Within ωB97M-V/SMD//B3LYP-D4 with no outer waters, aqueous [MoCl(OH)4(H2O)]⁻ (distorted octahedral, triplet) is found to have a Wiberg bond order from Mo to Cl of 0.45, a lowest Wiberg bond order from Mo to hydroxide of 0.60, a highest Wiberg bond order from Mo to hydroxide of 0.82 and a Wiberg bond order from Mo to water of 0.21.